rhombohedral Ga$_{2}$RaH$_{6}$ (R3m); HSE06 hybrid DFT; CBM effective mass: 0.63 m_e
Na2In3BrCl4 (C2/m); BLYP (remark: doubtful); CBM effective mass: 0.51 m_e
rhombohedral PdCaAs$_{2}$O$_{6}$ (R3); WC; CBM effective mass: 1.59 m_e
SrCa2F6 (P-31m); vdW-DF-cx; CBM effective mass: 0.57 m_e
cubic BiAgCs$_{2}$Br$_{6}$ (Fm$\bar{3}$m); TASK; CBM effective mass: 0.31 m_e
monoclinic ordered Cd$_{0.25}$Mg$_{0.75}$S$_{0.5}$Te$_{0.5}$ (Pm); GLLB-SC; CBM effective mass: 0.24 m_e
RbAlO2 (I-42d); DFT-LDA; CBM effective mass: 0.38 m_e
SrCa3Ge2O8 (Pm); MS0; CBM effective mass: 0.40 m_e
Hf3SnS8 (P2); WC (remark: doubtful: the gap is so narrow that the bands may be inverted); CBM effective mass: 0.59 m_e
tetragonal AlB$_{2}$N$_{2}$P (I$\bar{4}$m2); WC; CBM effective mass: 0.35 m_e
monoclinic Bi$_{3}$Cs$_{3}$Te$_{2}$SSe$_{3}$ (Cm); GGA-PBEsol; CBM effective mass: 0.17 m_e
monoclinic BiYK$_{2}$SeS$_{3}$ (Pm); HSE06 hybrid DFT; CBM effective mass: 0.40 m_e
Mg2CdC3N6 (C2/m); DFT-LDA (remark: doubtful); CBM effective mass: 1.12 m_e
monoclinic ordered Rb$_{0.5}$K$_{0.5}$AsF$_{4}$ (C2); GGA-PBEsol; CBM effective mass: 1.80 m_e
Zn5Se4Te (R3m); PBEsol+D3(BJ)+U; CBM effective mass: 0.10 m_e
rhombohedral Ga$_{2}$Al$_{2}$YN$_{5}$ (R3m); MGGAC; CBM effective mass: 0.28 m_e
CaSiN2 (I-42d); GGA-PBEsol; CBM effective mass: 1.31 m_e
rhombohedral GaCdPSe (R3m); GGA-PBEsol; CBM effective mass: 0.06 m_e
monoclinic BiCdMgK$_{3}$O$_{6}$ (C2); r²SCAN+rVV10; CBM effective mass: 0.42 m_e
rhombohedral LiSbSe$_{2}$ (R$\bar{3}$m); DFT-LDA; CBM effective mass: 0.16 m_e
half-Heusler CoTiSb; GGA-PBEsol; CBM effective mass: 2.03 m_e
monoclinic Sr$_{4}$SbBr$_{5}$ (C2/m); r2SCAN meta-GGA; CBM effective mass: 0.47 m_e
Cu3NbSe3Te (R3m); GGA-PBEsol; CBM effective mass: 1.02 m_e
CsLiTeBrCl5 (P1); TASK (remark: doubtful); CBM effective mass: 4.65 m_e